Simulation summary

Ta3MoAl2C2 (space group P3m1) / optB88-vdW / calculated band-gap energy: 0.00 eV
MgMnCo2 (space group P4/mmm), -0.75% biaxial strain in the (001) plane / HSE03 (remark: doubtful: it relaxed to a cell whose proportions differ from the given one's by over 8%) / calculated band-gap energy: 0.00 eV
SnGeSi4 (space group P3m1) / LDA / calculated band-gap energy: 0.00 eV
PtBiTe (space group Pmn21), on the lattice of PtSbTe / r2SCAN / calculated band-gap energy: 0.00 eV [experiment: unstrained PtBiTe (pyrite type): band gap 0 eV (a metal, no gap)]
RbTlTe (space group R3m) / PBEsol / calculated band-gap energy: 1.31 eV
Hf3TaS6TeSe (space group Cm) / MN12-SX / calculated band-gap energy: 0.00 eV
Sc4As3S (space group Cmmm), +1% biaxial strain in the (001) plane / HSE06 / calculated band-gap energy: 0.00 eV
TiMo2Se6 (space group P3m1), -1.5% biaxial strain in the (0001) plane / HSE06+D3(BJ) / calculated band-gap energy: 0.00 eV
Hg4S3Te (space group R3m), on the lattice of Cd4S3Te / HISS+SOC / calculated band-gap energy: 0.00 eV
Ti2S3Te (space group Pmn21) / rev-vdW-DF2 / calculated band-gap energy: 0.00 eV
Rb2SrSnPbSe4 (space group Cm) / HISS / calculated band-gap energy: 1.53 eV
PbFCl-type SrFBr / revM06 / calculated band-gap energy: 8.13 eV